With HSE06 ΔSCF on r²SCAN+rVV10 geometries, we obtain for an N atom (in C2H7AlN; bonded to 2 H and Al; accepting an H bond from O) of the adsorbed product of the step O-AlEt2* + NH3 → O-AlEt(NH2)* + C2H6 (earlier: AlEt3 monomer binds at O-H and loses Et as C2H6) on α-cristobalite SiO2(101) with 4.9 single silanols per nm² (coverage 0.61 per nm²) (remark: not checked against measurements; the product may have lower forms) a core-level N 1s binding-energy shift (relative to N bonded to 3 H in gaseous NH3) of -1.62 eV.